Calculated properties

[DFT-PBEsol] Fe₃CoMn₂ (No. 164): ρ_calc = 8.646 g cm⁻³, mean nearest-neighbor separation = 2.396 Å, cell length a = 3.935 Å, unit-cell parameter c = 4.818 Å, mean bond length at the Co site for 8-fold coordination = 2.408 Å, mean bond length at the Mn site for 8-fold coordination = 2.410 Å
[HISS] Ni₂MnS₆ (No. 12), nanosheet, 2 layers: electron affinity χ = 5.64 eV
[DFT-PBEsol] LaPdAuGe2 (P4/nmm), (100) surface, 8.8 Å film: surface formation energy = 1.21 J m-2
[SevenNet-0 (machine-learned potential)] Pd₂Sc₂Ge (No. 15), Au(Pd), 1 in 12: ΔE_sub = 0.38 eV
[PBEsol+DMFT] NiLa₂N₂ (No. 139): largest paramagnetic-state d-shell local moment at long times = 0.000 μB, largest instantaneous d-shell magnetic moment = 0.871 μB
[vdW-DF] TaMg₂N₃, (100)-oriented slab, about 10 Å thick ({11-20} on the underlying hexagonal axes), with Zn for the outermost Mg: ionization energy = 5.84 eV
[r²SCAN+D3(BJ)] Sr₃BaS₄ (No. 123), (1 1 0) face, 9.1 Å film: surface formation energy = 0.52 J m-2
[DFT (LDA)] Ga₃N₂P (No. 156), (112̄0) face, 5.1 Å film (remark: doubtful: it includes the strain energy of another functional's geometry): surface formation energy = 1.14 J m-2
[DFT-PBEsol] Ga₂In₂N₃As (No. 8): DOS within ~0.2 eV of EF = 0.114 states/eV per atom, shear modulus (VRH average) = 44.12 GPa, Hill-averaged Young's modulus = 116.5 GPa, VRH Poisson's ratio = 0.321, estimated Vickers hardness (empirical correlation) = 6.662 GPa, longitudinal sound speed in the polycrystalline material = 5.130 km s⁻¹
[optB88-vdW] InIrY₂ (No. 123) (remark: doubtful): DOS within ~0.2 eV of EF = 0.496 states/eV per atom
[DFT-r2SCAN] BiSn₂Zn (No. 160), (112̄0) face, 8.7 Å film (remark: doubtful): DOS within ~0.2 eV of EF = 0.410 states/eV per atom
[DFT-HSE06] SnGe₃ (No. 122): DOS within ~0.4 eV of EF = 0.019 states/eV per atom
[r²SCAN+D3(BJ)-ATM] AlGa₃Se₄ (No. 186), neutral V(Se) (site 2 of 4), 48-atom cell, from the pure elements (remark: doubtful: it includes the strain energy of another functional's geometry): E_form = 3.77 eV
[OFR2] La3Te4 (I-43d), S substituting for Te, 1 in 16: DOS within ~0.4 eV of EF = 0.824 states/eV per atom
[AM05] LaCuIn (P-62m), (10-10) surface, 19.3 Å film: theoretical VBM–CBM gap = 0.00 eV
[DFT-PBEsol] Pd₃Ta (No. 194): elastic constant C33 = 400.3 GPa, elastic constant C44 = 70.08 GPa, VRH Poisson's ratio = 0.317, longitudinal sound speed in the polycrystalline material = 5.151 km s⁻¹, vt (polycrystal) = 2.668 km s⁻¹, θD from elastic constants = 360.9 K